Computed values

Compound & Case & Method & Remark & (+6/+5) charge transition level above the VBM of amorphous InGaZnO₄ [eV] \\
\hline
an O vacancy with 2 N in place of 2 O beside it near the interface of amorphous SiO2 on amorphous InGaZnO4 (model 2) & 2.3 Å into the amorphous InGaZnO4 from interface 1 & r²SCAN & one site in one model; the glass itself may hold the carrier; involves a charge at which two N have bonded as N2 or its anion; the defect moves or rebonds away from this site; an unsure charge correction; its depth differs with its charge; the same calculation in HSE06 missed its lab check & 1.34 \\